Simulation summary

Task: estimate the DFT-r2SCAN result for C2 Ge2 Si3 Zr1 [P3m1, #156] (remark: doubtful: it includes the strain energy of another functional's geometry).
Answer: formation energy 0.07 eV per atom

Q: What does DFT-r2SCAN give for B1 silver(I) bromide?
A: The lattice constant a is 5.785 angstrom, the ρ is 6.443 g/cc and the nearest-neighbor distance averaged over all atoms is 2.892 angstrom.
Experiment gives it a = 5.77 Å (fcc) and a density of 6.47 g/cm³ (single crystal, 293 K).

Q: What does SevenNet-l3i5 (machine-learned potential) give for Ba3ZnP2O [P4/mmm]?
A: The formation energy is -1.29 eV per atom.

Task: estimate the DFT-PBE result for Br3 N3 Pb2 Zr2 [Pmm2, #25].
Answer: electronic density of states near the Fermi level (within about 0.2 eV) 0.419 states/eV per atom

Task: estimate the PBE+D3 result for thortveitite-type indium disilicate (-2.4% uniaxial strain along [100]).
Answer: CBM effective mass 0.36 m0

Q: What does SCAN give for HfWN2 [P-6m2] (at 2 GPa)?
A: The computed band gap is 0.00 eV.

Task: estimate the rigid-ion Morse (force field) result for Ba1 Ca1 O6 Ti2 [P4/mmm, #123].
Answer: volume 12.1 A^3/atom

Task: estimate the HSEsol result for C1 O8 Si2 Sn1 [Cmmm, #65].
Answer: computed smallest valence-to-conduction band gap at the same k-point 3.609 eV

Task: estimate the DFT-PBEsol result for Al1 Ga1 O8 P2 [C2, #5].
Answer: formation energy -2.43 eV per atom

Task: estimate the optB86b-vdW result for Co1 Fe2 [Fmmm, #69].
Answer: volume 11.2 A^3/atom

Task: estimate the DFT-PBEsol result for GaB2PAs2 [P3m1].
Answer: hole eff. mass (directional harmonic avg.) 0.247 m0

Task: estimate the DFT-HSE06 result for silicon carbide [P3m1, #156] (+1.5% biaxial strain in the (10-10) plane).
Answer: computed smallest valence-to-conduction band gap at the same k-point 3.877 eV
Experimentally, unstrained SiC (3C, F-43m) has a smallest direct gap of 5.8 eV (X5v-X1c critical point transition, assigned with band calculation, reflectivity).

Q: What does PBEsol+U give for Mn1 O7 Sb2 Zn1 [C2, #5] (+1.6% uniaxial strain along [010])?
A: The largest local magnetic moment (spin contribution) is 4.149 μB.

Task: estimate the DFT-PBE result for lithium indium oxide [I41/amd, #141] (+1% uniaxial strain along [001]).
Answer: strain energy 0.199 meV per atom and longitudinal stress in uniaxial tension (+) or compression (−) 0.505 GPa

Q: What does DFT-PBE give for B2 MnAu?
A: The K_0 is 113 GPa.

Q: What does DFT-PBEsol give for cubic rubidium germanium bromide (remark: without LO-TO splitting)?
A: The highest-frequency Γ mode without LO–TO splitting is 84 cm-1.